First-principles data

crystal, case, theory, remark, result
oxygen vacancy near the SiO2/Si(001) interface, "3.1 Å into the amorphous SiO2 from interface 2, at a site bonded to 2 Si", HISS, one site in one model; one charge is only metastable; its rebonding leaves an atom further out short of a bond; the defect moves or rebonds away from this site; the same calculation in HSE06 missed its lab check, "ε(0/-1) − E_VBM, Si 3.10 eV; ε(0/-2) − E_VBM, Si 2.90 eV; ε(-1/-2) − E_VBM, Si 2.69 eV"
V_O near an interface of Hf0.5Zr0.5O2/SiO2/Si(001), "1.0 Å into the amorphous SiO2 from interface 4, the lower (001) face of Si against SiO2, at a site bonded to 2 Si", r²SCAN, one site in one model; one charge is only metastable; the same calculation in HSE06 missed its lab check, "ε(+1/0) − E_VBM, Si -1.36 eV"
V_O near an interface of HfO2/SiO2/Si(110), "0.1 Å into the amorphous HfO2 from interface 2, the first interface of SiO2 with HfO2, at a site bonded to 2 Hf + 1 Si", HSE, one site in one model; a nearby site is lower; a lower state of another sort isn't counted; a lower structure may be missing; this method missed its lab check, "ε(+2/+1) − E_VBM, Si 0.42 eV; (+2/+1) charge transition level below the CBM of Si 0.71 eV; Fermi level above the amorphous SiO2 VBM at which charge states +2 and +1 have equal formation energy 4.13 eV; (+2/+1) charge transition level below the CBM of amorphous SiO2 3.34 eV; Fermi level above the amorphous HfO2 VBM at which charge states +2 and +1 have equal formation energy 3.27 eV; (+2/+1) charge transition level below the CBM of amorphous HfO2 2.29 eV"
an N vacancy with added F near the interface of Si3N4 on Si(001), 3.7 Å into the amorphous Si3N4 from interface 1, HISS, one site in one model; a metastable level in HSE06; the same calculation in HSE06 missed its lab check, "ε(+2/+1) − E_VBM, Si 1.29 eV"
an O vacancy with added 2 H near the interface of Si4O5N2 on Si(001), 0.3 Å into the amorphous Si4O5N2 from interface 1, r²SCAN, one site in one model; one charge is only metastable; the passivant doesn't stay bonded at the defect; its depth differs with its charge; the same calculation in HSE06 missed its lab check, "ε(+2/+1) − E_VBM, Si -0.79 eV"
interstitial O near the interface of HfO2 on Si(001), "0.7 Å into the Si from interface 1, the upper (001) face of Si against HfO2, bonded to 2 Hf + 1 Si at charge 0, bonded to 3 Hf at charge -2", TASK, one site in one model; one charge is only metastable; includes a wider rearrangement of the stack; the defect moves or rebonds away from this site; not converged with the cell's size; its depth differs with its charge; the same calculation in HSE06 missed its lab check, "ε(0/-2) − E_VBM, Si 1.34 eV"
interface between Si2N2O and Si(001), "Si dangling bond (backed by three Si, a centre of the Pb family) with N in place of the Si near the interface, 0.9 Å into the Si from interface 1", HISS, one site in one model; one charge is only metastable; the same calculation in HSE06 missed its lab check, "ε(-1/-2) − E_VBM, Si 1.53 eV"